Ti₂Nb in Cmcm, no. 63 by HSEsol+SOC -> volume per atom 17.0 A^3/atom
Dy₂ScInO in P4/mmm, no. 123 by hybrid DFT (HSE06) -> spin polarization near EF -13.24 %, max. atomic spin moment ms 5.072 μ_B
TiNiCuAl in F-43m, no. 216, at a pressure of 4 GPa by SCAN -> D(E) averaged from about 0.2 eV below to about 0.2 eV above EF 0.468 states/eV per atom, average Fermi velocity 3.474 10⁵ m/s
ordered Ba₀.₅Ca₀.₅F₂ in Cmcm, no. 63 by DFT (r2SCAN) -> volume per atom 18.7 A^3/atom
SrPbSe₂ in R-3m, no. 166 by DFT (PBEsol) -> directional harmonic mean hole mass ⟨1/mh*⟩⁻¹ 0.319 mₑ, VRH shear modulus G 27.73 GPa, isotropic Young's modulus in the Voigt–Reuss–Hill (VRH) scheme 70.07 GPa, elastic constant C11 83.02 GPa, elastic constant C12 25.14 GPa
orthorhombic ZnSiN₂ in Pna2₁, no. 33, +0.5% biaxial strain parallel to (001) by DFT (r2SCAN) -> volume per atom 10.4 A^3/atom
ordered Mg₀.₅Cd₀.₂₅Zn₀.₂₅O in I-42m, no. 121 by AM05 (remark: without LO-TO splitting) -> highest phonon wavenumber at q = 0 (without LO–TO splitting) 524 cm⁻¹
RuRhPtAl3 in Amm2, -1.5% biaxial strain in the (001) plane by DFT (PBEsol) (remark: without LO-TO splitting) -> highest phonon wavenumber at q = 0 (without LO–TO splitting) 368 cm⁻¹
LaAgZnAl₂ in Imm2, no. 44 by BEEF-vdW -> heat of formation -0.36 eV/atom
TlPS₂Se₂ in P1, no. 1 by DFT (PBEsol) -> VRH shear modulus G 10.25 GPa, isotropic Young's modulus in the Voigt–Reuss–Hill (VRH) scheme 26.04 GPa, VRH Poisson's ratio 0.270, longitudinal sound speed in the polycrystalline material 2.596 km s⁻¹, transverse elastic wave velocity in the polycrystal 1.457 km s⁻¹
ordered Cd₀.₂Zn₀.₈Se₀.₈Te₀.₂ in R3m, no. 160, -0.8% biaxial strain parallel to (11-20) by DFT (r2SCAN) -> volume per atom 24.7 A^3/atom
Sr₂Mg₂PdPtSi₄ in C222, no. 21, +2.25% biaxial (100) strain at constant perpendicular cell length by DFT (r2SCAN) (remark: without LO-TO splitting) -> highest phonon wavenumber at q = 0 (without LO–TO splitting) 352 cm⁻¹
Hf₂PdN in P6₃/mmc, no. 194 by MS2 -> volume per atom 14.8 A^3/atom
TaAlIr₃ in Cmcm, no. 63 by OFR2 -> heat of formation -0.58 eV/atom
BaSr₂Ga₄O₉ in R32, no. 155 by MACE-MPA-0+D3(BJ) (machine-learned potential) (remark: doubtful: the cell is unstable against strain in DFT) -> elastic constant C11 142.2 GPa, elastic constant C12 223.4 GPa, elastic constant C13 39.18 GPa, elastic constant C33 313.0 GPa, elastic constant C44 -557.0 GPa
ordered SnS₀.₂₅Se₀.₂₅Te₀.₅ in R3m, no. 160, +3.6% biaxial strain parallel to (11-20) by DFT (PBEsol) (remark: doubtful: the cells may differ in a second way, such as a distortion that only some of them made, so their differences needn't come from the stated change) -> lowest zone-center optical phonon frequency (negative if imaginary) 40.19 cm⁻¹